Calculated properties

When a N-on-O substitution in theta-alumina (O site with Al coordination number 4 and average bond distance 1.93 Å, supercell moment 1 μB for charge 0, 0 μB for charge -1, metastable atomic arrangement for charge 0) is calculated with HISS (remark: such barriers missed their lab check, and real ones can be far lower), the ΔEb for electron capture, q = 0 (classical, from potential energy curves along the configuration coordinate) is 1.68 eV, the Marcus electron-capture barrier, q = 0 is 1.65 eV and the hole capture barrier from Marcus theory (initial charge state -1) is 0.10 eV. When a Cu-on-Si substitution in sinoite (disilicon dinitride oxide) (total magnetization (μB): 3 for q = 0, 2 for q = -1) is calculated with HSE (remark: the carrier moves to other atoms on the way, and a lower barrier may exist; such barriers missed their lab check, and real ones can be far lower), the Eb,p (classical, CC diagram, q = -1 before capture) is 0.17 eV and the hole capture barrier from Marcus theory (initial charge state -1) is 0.07 eV. We ran DD-r²SCAN on a Re-on-Ti substitution in rutile titanium dioxide (space group P42/mnm) (total magnetization (μB): 0 for q = +3, 1 for q = +2) (remark: depends on the cell's size; from an extrapolated curve; such barriers missed their lab check, and real ones can be far lower) and found that its ΔEb for electron capture, q = +3 (classical, from potential energy curves along the configuration coordinate) is 0.12 eV. We ran r²SCAN on an As-on-Ga substitution in beta-gallium oxide (space group C2/m) (Ga site surrounded by 4 O atoms averaging 1.84 Å away, m_tot(q = +2) = 0 μB, m_tot(q = +1) = 1 μB) (remark: one charge is never the lowest (negative U); from an extrapolated curve; such barriers missed their lab check, and real ones can be far lower) and found that its ΔEb for electron capture, q = +2 (classical, from potential energy curves along the configuration coordinate) is 0.21 eV and its Marcus electron-capture barrier, q = +2 is 0.22 eV. When C at an interstitial site in baddeleyite (zirconia) (overall spin moment 0 μB when the defect charge is +4, 1 μB when it is +3, metastable arrangement when it is +4) is calculated with HSE (remark: one charge is never the lowest (negative U); the host also self-traps holes; such barriers missed their lab check, and real ones can be far lower), the Eb,p (classical, CC diagram, q = +3 before capture) is 0.06 eV and the hole capture barrier from Marcus theory (initial charge state +3) is 0.09 eV. We ran HISS on an indium–oxygen divacancy (V(In)–V(O)) in bixbyite indium oxide (space group Ia-3) (In site surrounded by 6 O atoms averaging 2.19 Å away, m_tot(q = +3) = 2 μB, m_tot(q = +2) = 1 μB) (remark: the same atoms are lower as another defect; such barriers missed their lab check, and real ones can be far lower) and found that its ΔEb for electron capture, q = +3 (classical, from potential energy curves along the configuration coordinate) is 0.42 eV and its Marcus electron-capture barrier, q = +3 is 0.44 eV. We ran HISS on a S-on-N substitution in w-aluminum nitride (total magnetization (μB): 0 for q = +1, 1 for q = 0) (remark: from an extrapolated curve; such barriers missed their lab check, and real ones can be far lower) and found that its ΔEb for electron capture, q = +1 (classical, from potential energy curves along the configuration coordinate) is 0.08 eV and its Marcus electron-capture barrier, q = +1 is 0.08 eV. When B on C's site in 3C-SiC (space group F-43m) (net spin 2 μB at charge +1 and 1 μB at charge 0) is calculated with r²SCAN (remark: one charge would lose its carrier to a band; from an extrapolated curve; such barriers missed their lab check, and real ones can be far lower), the Eb,p (classical, CC diagram, q = 0 before capture) is 0.04 eV and the hole capture barrier from Marcus theory (initial charge state 0) is 0.05 eV.